Computed values

[harmonic transition-state theory on RPBE//rev-vdW-DF2] Al(CH3)2F* → Al(CH3)F* + CH3* on Rh(100) (remark: no saddle, as the path falls straight to the products; a reactant or product has no intact minimum): log10(k_rev/s⁻¹) at 300 °C, per site at unit coverages = 6.1
[harmonic transition-state theory on r2SCAN+rVV10//rev-vdW-DF2] CH3CH2I(ads) → C2H5(ads) + I(ads) on Mo(110) at a N(CH3)2 precoverage of 4.5 nm⁻², supercell area of 1.12 nm² (remark: the same calculation in rev-vdW-DF2 missed its lab check on clean surfaces' barriers; the layer rearranges into a higher form than its reference, and a lower one may exist; the barrier may be too low, as DFT didn't follow the whole path): log10(k_rev/s⁻¹) at 300 °C, per site at unit coverages = -2.6
[harmonic transition-state theory on RPBE//rev-vdW-DF2] HCOOH(ads) → HCOO(ads) + H(ads) on Ru(0001) at a CO precoverage of 5.9 nm⁻², supercell area of 1.02 nm²: log10(k_rev/s⁻¹) at 300 °C, per site at unit coverages = 4.0